Computed values

DFT-r2SCAN run on tetragonal BaSrLa4Zn2O10 (space group #97) finished: orientationally averaged effective hole mass (harmonic average) = 1.065 m₀, max. Γ phonon freq. (computed cell) = 633.1 cm⁻¹, enthalpy of mixing ΔH_mix from the I4/mcm end members BaLa2ZnO5 and SrLa2ZnO5 = 0.702 meV per atom
rev-vdW-DF2 run on cubic CsRbKIrBr6 (space group #216) finished: orientationally averaged effective hole mass (harmonic average) = 2.465 m₀, modulus of rigidity (Hill average) = 9.15 GPa, Young's modulus E in the Hill approximation = 23.72 GPa, max. Γ phonon freq. (computed cell) = 224.4 cm⁻¹, Poisson's ratio (Hill) = 0.296
r2SCAN+D3(BJ)-ATM run on trigonal BaMgLi2V2O8 (space group #147) (remark: doubtful) finished: orientationally averaged effective hole mass (harmonic average) = 2.991 m₀
DFT-PBEsol run on Ca2Sn3PbTe6 (space group C2) (remark: doubtful: it relaxed to a cell whose proportions differ from the given one's by over 8%) finished: orientationally averaged effective hole mass (harmonic average) = 0.104 m₀, modulus of rigidity (Hill average) = 25.26 GPa, Young's modulus E in the Hill approximation = 63.67 GPa, max. Γ phonon freq. (computed cell) = 172.9 cm⁻¹, enthalpy of mixing ΔH_mix from the Immm end members CaPb2Te3 and CaSn2Te3 = 0.865 meV per atom, Poisson's ratio (Hill) = 0.260
DFT-r2SCAN run on rhombohedral LiAu2BiCl6 (space group #148) (remark: doubtful) finished: orientationally averaged effective hole mass (harmonic average) = 1.875 m₀
DFT-r2SCAN run on Ag2BaGeCl6 (space group R3) (remark: doubtful) finished: orientationally averaged effective hole mass (harmonic average) = 1.772 m₀
DFT (LDA) run on monoclinic YScO4 (space group #8) finished: orientationally averaged effective hole mass (harmonic average) = 1.876 m₀
BEEF-vdW run on cubic BaY2O4 (space group #227) finished: orientationally averaged effective hole mass (harmonic average) = 1.510 m₀, modulus of rigidity (Hill average) = 33.25 GPa, Young's modulus E in the Hill approximation = 89.84 GPa, C11 = 127.5 GPa, C12 = 87.12 GPa, C44 = 46.41 GPa [experiment: BaY2O4 (orthorhombic, Pnma): Young's modulus 108 GPa]